First-principles data

bare (0001)-oriented cobalt surface, ordered monolayer of the carboxylic acid C13H23F3O2 (R-COOH → RCOO* + ½ H2, R = 12,12,12-trifluorododecyl) by optB88-vdW on rev-vdW-DF2 geometries (remark: this kind of calculation missed its lab check) → grafting density giving the lowest per-molecule energy (of 3.17, 3.81 and 4.76) 4.76 molecules/nm²
amorphous In-Ga-Zn oxide (In:Ga:Zn = 1:3:6), O atom (bonded to 1 In and 3 Zn; 3.47 Å from the defect) at an O vacancy (charge +2; the missing O was bonded to 1 Ga and 3 Zn; nearest metals Zn at 2.3 Å, Zn at 2.5 Å, Zn at 2.6 Å, Ga at 2.8 Å and Zn at 3.2 Å) by LAK on r2SCAN geometries (remark: such values missed their lab check; a learned potential made the glass; includes a lasting rearrangement of the glass) → C_Q(¹⁷O) 2.34 MHz